Simulation summary

Calculations on the etch step (*Si)2(*SiBr)SiBr + Br2(g) → (*Si)2SiBr2 + *SiBr2 (Br2 breaking the Si-Si dimer bond) on Si(100)-(2×1):Br with one Br on each dimer atom (1.18 nm² cell) with HSE06-D3(BJ)//r2SCAN+rVV10 with a ωB97M-V cluster correction (remark: r2SCAN+rVV10 missed its lab check on barriers; a lower path may exist) yield an intrinsic activation energy (relative to the adsorbed reactant) of 1.18 eV, a saddle-point energy relative to the separated reactants of 0.96 eV and an overall activation barrier (maximum energy increase from any state to a subsequent one) of 1.18 eV.

With r2SCAN+rVV10, we obtain for the reaction C4H9S* → C4H8 + SH* at a full inhibitor layer of butanethiol (bound by BuSH + OH* → C4H9S* + H2O; 4.1 per nm²) on OH-terminated a-MoO$_3$ (4.1 OH/nm²) as a model for molybdenum native oxide (1.46 nm² cell) (remark: this method missed its lab check on layers' densities and losses; its electronic state is in doubt; may be too low, as electrons probably enter the slab's coarsely sampled conduction band; one patch of a glass that a learned potential made) an E$_a$ of 2.08 eV.

Calculations on the reaction SiH2Cl* + H* → SiH2* + HCl(g) (elimination from an adsorbed fragment; the group's Cl leaves with the other site's H, and its Si atom bonds to that site) at an atom of a step's edge and the lower terrace's nearest (Si-SiH2Cl and C-H) on 4H-polytype SiC, (000$\bar{1}$) surface with bilayer steps, remaining dangling bonds terminated by H (2.62 nm² cell) with rev-vdW-DF2//r2SCAN+rVV10 (remark: not checked against measurements) yield an E$_a$ of 2.85 eV and a reverse barrier from the adsorbed products of 1.47 eV.

With r2SCAN+rVV10, we obtain for the reaction [C2H3O2]* + Ru(acac)3 → acac* + [C2H3O2]Ru(acac)2 (Ru(acac)3 = tris(acetylacetonato)ruthenium) at a full inhibitor layer of acetic acid (bound by AcOH + OH* → C2H3O2* + H2O; 0.7 per nm²) on methylated amorphous SiO2 (a model of SiOCH), with 2.8 Si-CH3 and 1.4 OH per nm² (1.45 nm² cell) (remark: not checked against measurements; a higher saddle may lie on the way; an unconfirmed saddle; crowded by its periodic images; one patch of a glass that a learned potential made; the slab may have a lower form) an E$_a$ from the adsorbed state of 2.39 eV.

With RPBE//r2SCAN+rVV10, we obtain for the reaction C2H5O* + H2O → EtOH + OH* at a full inhibitor layer of ethanol (bound by EtOH → C2H5O* + ½ H2; 5.7 per nm²) on clean Ru(0001) (1.57 nm² cell) (remark: r2SCAN+rVV10 missed its lab check on layers' densities and losses; a barrierless path may exist; includes a rearrangement of the surface) an E$_a$ from the adsorbed state of 0.32 eV.

With HSE06-D3(BJ)//r2SCAN+rVV10, we obtain for the reaction OH* + CF3C2H4SH → C3H4F3S* + H2O on amorphous Al$_2$O$_3$ with 7.2 OH per 100 Å² of surface (1.11 nm² cell) (remark: r2SCAN+rVV10 missed its lab check on barriers; a lower path may exist; one patch of a glass that a learned potential made; the slab has a lower form) an E$_a$ from the adsorbed state of 0.89 eV and a ΔE‡ relative to the separated reactants of -0.09 eV.

Calculations on the reaction C4H9S* + H* → BuSH at a full inhibitor layer of butanethiol (bound by BuSH + OH* → C4H9S* + H2O; 3.0 per nm²) on hydroxylated m-ZrO$_2$($\bar{1}$11) surface (4.5 bridging OH/nm²) (1.33 nm² cell) with optB88-vdW//r2SCAN+rVV10 (remark: r2SCAN+rVV10 missed its lab check on layers' densities and losses) yield an E$_a$ of 0.86 eV, an energy change of reaction, with the products still adsorbed of 0.81 eV, a reaction energy after desorption of the gaseous product of 1.96 eV and a by-product desorption energy of 1.15 eV.

With rev-vdW-DF2//r2SCAN+rVV10, we obtain for the reaction O-H* + HfCpCl3 → O-HfCl3* + CpH (HfCpCl3 = trichloro(cyclopentadienyl)hafnium) on amorphous TiO$_2$ with 4.1 OH per 100 Å² of surface (1.46 nm² cell) (remark: r2SCAN+rVV10 missed its lab check on barriers; one patch of a glass that a learned potential made) an E$_a$ from the adsorbed state of 1.00 eV and a ΔE‡ relative to the separated reactants of -0.45 eV.

With optB88-vdW//r2SCAN+rVV10, we obtain for the reaction AlMe3 → C3H8Al* + H* (by C-H scission; AlMe3 = trimethylaluminium) on clean Mo(110) (1.12 nm² cell) (remark: r2SCAN+rVV10 missed its lab check on barriers; a lower path may exist; a lower, reacted state exists) an E$_a$ from the adsorbed state of 0.54 eV.

With rev-vdW-DF2//r2SCAN+rVV10, we obtain for the reaction SiH4 → SiH3* + H* on amorphous HfO$_2$ with 6.7 OH per 100 Å² of surface (1.19 nm² cell) (remark: r2SCAN+rVV10 missed its lab check on barriers; a higher saddle may lie on the way; one patch of a glass that a learned potential made; other bonds change too; the saddle covers only part of the step) an E$_a$ from the adsorbed state of 0.86 eV and a ΔE‡ relative to the separated reactants of 0.54 eV.

With rev-vdW-DF2//r2SCAN+rVV10, we obtain for the reaction N-H* + Hf(NEtMe)4 → N-Hf(NEtMe)3* + HNEtMe (Hf(NEtMe)4 = tetrakis(ethylmethylamido)hafnium) at a full inhibitor layer of butanal (bound by butanal → C4H8O*; 0.9 per nm²) on a-Si$_3$N$_4$ with an areal density of 4.3 per nm² for NH$_2$ and 4.3 per nm² for NH (1.16 nm² cell) (remark: not checked against measurements; crowded by its periodic images; its edge-sharing tetrahedra may be unusually reactive; one patch of a glass that a learned potential made; the slab has a lower form) an E$_a$ from the adsorbed state of 0.70 eV.

With HSE06-D3(BJ)//r2SCAN+rVV10, we obtain for the reaction Cl* + H* → HCl(g) (recombinative desorption) at neighbouring atoms of two dimers in one row (Ge-Cl and Ge-H) on otherwise clean Ge(001)-2×1 under +1.5% in-plane strain (2.64 nm² cell) (remark: r2SCAN+rVV10 missed its lab check on barriers) an E$_a$ of 1.42 eV, a reverse barrier from the adsorbed products of 0.07 eV and an overall energy barrier including desorption (largest rise from any state to a later one) of 1.73 eV.

With ωB97M-V//r2SCAN+rVV10, we obtain for the etch step (*Ge)(*GeH)(*Si)SiH + H2O(g) → (*Ge)(*Si)SiH(OH) + *GeH2 (H2O breaking the Si-Ge dimer bond) on Si0.5Ge0.5(100)-(2×1), with one H on each dimer atom (at a site where one Si atom starts bonded to H at 1.49, Si at 2.36, Ge at 2.40, Ge at 2.45 Å, 1.22 nm² cell) (remark: r2SCAN+rVV10 missed its lab check on barriers; one random arrangement of the alloy) an intrinsic activation energy (relative to the adsorbed reactant) of 1.24 eV, a saddle-point energy relative to the separated reactants of 1.05 eV, a reverse activation barrier, E$_a$,rev of 1.84 eV and an overall activation barrier (maximum energy increase from any state to a subsequent one) of 1.24 eV.

Calculations on the reaction C4H9S* → C4H8 + S* + H* at a full inhibitor layer of butanethiol (bound by BuSH + OH* → C4H9S* + H2O; 5.2 per nm²) on amorphous InGaZnO4 with 6.9 OH per nm² (1.16 nm² cell) with optB88-vdW//r2SCAN+rVV10 (remark: r2SCAN+rVV10 missed its lab check on layers' densities and losses; one patch of a glass that a learned potential made; other bonds change too; the slab has a lower form) yield an E$_a$ of 1.92 eV, an energy change of reaction, with the products still adsorbed of 0.27 eV, a reaction energy after desorption of the gaseous product of 0.79 eV and a by-product desorption energy of 0.52 eV.

With rev-vdW-DF2//r2SCAN+rVV10, we obtain for the reaction H* + H* → H2(g) (recombinative desorption) at two neighbouring top atoms (Ga-H and Ga-H) on H-covered GaN(0001), strained by +3.0% in its plane (H on three top atoms in four, 1.11 nm² cell) (remark: r2SCAN+rVV10 missed its lab check on barriers) an E$_a$ of 2.28 eV and a reverse barrier from the adsorbed products of 0.28 eV.

With r2SCAN+rVV10, we obtain for the reaction N (adatom) + As (top layer) → N (top layer) + As (adatom) (an adatom's exchange into the top layer) on clean GaAs (110) facet (1.35 nm² cell) (remark: not checked against measurements) a transition-state energy relative to an intermediate of 1.39 eV and a barrier for the reverse reaction of 1.50 eV.

With rev-vdW-DF2//r2SCAN+rVV10, we obtain for the etch step *ReCl2 + *Cl → ReCl3(g) (the Re is an adatom, and takes Cl from the terrace) on Re(0001) with 5.7×10¹⁴ cm⁻² Cl adsorbed on the terrace (1.05 nm² cell) (remark: not checked against measurements) an E$_a$ of 0.92 eV and a reverse barrier from the adsorbed products of 0.31 eV.

With rev-vdW-DF2//r2SCAN+rVV10, we obtain for the reaction GeH4(g) → GeH3* + H* (dissociative adsorption) at the two atoms of one dimer (bare Si and bare Si) on clean 2×1 surface of pseudomorphic Si$_{0.75}$Ge$_{0.25}$(001) with the Si in-plane lattice parameter (in-plane strain −1.0%) (2.36 nm² cell) (remark: r2SCAN+rVV10 missed its lab check on barriers; one random arrangement of the alloy) an activation barrier from the adsorbed state of 0.39 eV, a ΔE$_{TS}$ with reactants at infinite separation as reference of 0.03 eV and a barrier for the reverse reaction of 2.13 eV.

With optB88-vdW//r2SCAN+rVV10, we obtain for the reaction WF6 → WF5* + F* (with one of the surface's OH pulled off it and onto the W in the product's settled form, so that the unit has no bond to the surface) on native copper oxide modeled as Cu$_2$O(100) with 5.6 bridging OH nm⁻² (1.43 nm² cell) (remark: r2SCAN+rVV10 missed its lab check on barriers; a lower path may exist) an E$_a$ from the adsorbed state of 0.75 eV and a ΔE‡ relative to the separated reactants of 0.12 eV.

Calculations on the reaction Te (adatom) + Si (top layer) → Te (top layer) + Si (adatom) (an adatom's exchange into the top layer) on clean Si(001)-2×1 with −1.5% in-plane biaxial strain (2.29 nm² cell) with HSE06-D3(BJ)//r2SCAN+rVV10 (remark: not checked against measurements) yield an E$_a$ of 1.99 eV and a barrier for the reverse reaction of 1.23 eV.

With PBE0-D3(BJ) on r2SCAN+rVV10 geometries, we obtain for the reaction Si-H + HF → Si-F + H2 of one molecule with one Si-H bond in amorphous Si:H at 10 at.% H concentration (cell composition H$_{12}$Si$_{108}$) (at one 1.49 Å bond picked for a low transition state, with the attacked Si bonded to H at 1.49, H at 1.49, Si at 2.30 and Si at 2.30 Å, and the leaving H to Si at 1.49 Å, the 2nd of 2 such) (remark: barely checked against measurements; a learned potential made the glass; other bonds change too; probably about 0.2 eV too low, to judge by coupled cluster on molecules; the highest of 2 saddles) an activation barrier ΔE‡ referenced to the molecule's most stable precursor state at the bond of 1.51 eV.

With r2SCAN+rVV10, we obtain for the ligand transfer O* + CCl4 → O-CCl3* + Cl*, which hands Cl to a top Sn atom (originally bonded to 5 O) on adsorbate-free rutile-type SnO$_2$(110) (1.29 nm² cell) (remark: not checked against measurements; sensitive to the slab's thickness; the saddle covers only part of the step; the saddle may be that of another motion) an intrinsic activation energy (relative to the adsorbed reactant) of 0.51 eV, a saddle-point energy relative to the separated reactants of -0.44 eV and an overall activation barrier (maximum energy increase from any state to a subsequent one) of 0.51 eV.